Fe7Co5Ni2 [#123], Pt at the Fe position (site 4 of 4), x_Pt = 7.14% | PBEsol | density of states within about 0.4 eV of the Fermi level: 0.955 states/eV per atom | spin polarisation near the Fermi level: -66.30 % | net spin moment of the cell: 56.25 μB | largest spin moment on one atom: 3.042 μB
CdZnSeTe [Pm], Sb substituting for Cd (site 2 of 2), 1 in 8 | r²SCAN | lattice constant a: 7.057 Å | lattice constant b: 4.318 Å | lattice constant c: 7.622 Å | mean distance from the doped site to its 4 nearest neighbours: 2.953 Å | change in volume per atom: 1.540 %
CoNiIr2 [P4/mmm] | PBEsol | density of states within about 0.4 eV of the Fermi level: 1.468 states/eV per atom | spin polarisation near the Fermi level: -14.78 % | largest spin moment on one atom: 1.103 μB
La3Cu4P4O2 [#139], (1 0 1) slab, 7.9 Å thin film | PBEsol | surface energy: 1.12 J/m2
V4CoNi4 [#139] | PET-OMat-S (machine-learned potential) | elastic constant C44: 92.02 GPa | highest zone-centre vibration of the computed cell: 303.7 cm⁻¹ | energy of mixing from V4Co5 and V4Ni5 in the I4/mmm structure: 8.561 meV/atom | Poisson's ratio (Hill average): 0.364 | longitudinal speed of sound in a polycrystal: 5.975 km/s | transverse speed of sound in a polycrystal: 2.760 km/s
Au3SnBi3 [#148], (10-11) slab, 13.6 Å thin film | PBEsol+D3(BJ) (remark: doubtful: it includes the strain energy of another functional's geometry) | surface energy: 0.90 J/m2
Y2Sc5InN8 [#12], neutral vacant Sc site (site 3 of 3), 32-atom simulation cell | r2SCAN+D3(BJ)-ATM (remark: doubtful: the moment doesn't fit the electron count, so bands are partly filled on this k-mesh) | net spin moment of the cell: 2.52 μB | largest spin moment on one atom: 0.589 μB
Mg3Cd3Zn2S8 [#81], neutral vacant Zn site (site 2 of 2), 32-atom simulation cell | r²SCAN | net spin moment of the cell: 2 μB | largest spin moment on one atom: 0.368 μB
YCuS2 [#19], (0 0 1) slab, 12.4 Å thin film | r²SCAN | ionization energy: 5.61 eV
Ni3In [P63/mmc], Na substituting for In, 1 in 6 | PET-OMat-S (machine-learned potential) | substitution energy: 2.15 eV
HfZrZn4 [Immm], (100) surface, 4.3 Å film | PBEsol | calculated band gap: 0.00 eV
ScBiO4 [P2/c], (001) surface, 8.0 Å film | PBEsol | electron affinity: 6.37 eV